| formula | space group | case | theory | remark | result |
|---|---|---|---|---|---|
| simple cubic bismuth | - | - | PBE+D3 | doubtful | Fermi-surface average of vF 17.20 10⁵ m/s |
| CuIn3 | P4/mmm | on the lattice of AgIn3 | DFT (PBE) | - | Fermi-surface average of vF 9.042 10⁵ m/s; free-carrier plasma energy averaged over all directions 7.789 eV; basal-plane Drude plasma energy ħω_p 8.080 eV; c-axis unscreened plasma energy 7.171 eV; directionally averaged resistivity–mean free path product 9.519 10⁻¹⁶ Ω m²; in-plane ρ0 × λ (⊥ c) 9.106 10⁻¹⁶ Ω m² |
| ZrN | P63/mmc | +1% uniaxial strain along [0001] | rev-vdW-DF2 | doubtful | Fermi-surface average of vF 4.654 10⁵ m/s |
| Co2GeSi | P4/mmm | at 8 GPa | DFT (PBE) | doubtful | Fermi-surface average of vF 3.897 10⁵ m/s |
| ordered In0.5Ga0.5S | P4/mmm, tetragonal | - | PW91 | doubtful | Fermi-surface average of vF 7.556 10⁵ m/s |
| Rh3Ti | Pm-3m, cubic | - | DFT (PBE) | doubtful | Fermi-surface average of vF 3.993 10⁵ m/s |
| HoB2 | P6/mmm | - | r2SCAN meta-GGA | - | Fermi-surface average of vF 5.693 10⁵ m/s; largest single-site spin moment (m_max) 3.902 Bohr magnetons |
| hafnium trialuminide | Pm-3m, cubic | at the lattice parameters of HfRh3 | DFT-LDA | doubtful | Fermi-surface average of vF 8.029 10⁵ m/s |
| TiNbN2 | P4/mmm | - | DFT (PBEsol) | doubtful | Fermi-surface average of vF 7.687 10⁵ m/s |
| L12 In3Sc | - | - | r2SCAN meta-GGA | doubtful | Fermi-surface average of vF 6.054 10⁵ m/s |
| Cu3Ge | P-6m2 | - | r2SCAN+D3(BJ) | doubtful | Fermi-surface average of vF 8.849 10⁵ m/s |
| B2 MnNi | - | - | DFT (PBEsol) | doubtful | Fermi-surface average of vF 3.276 10⁵ m/s |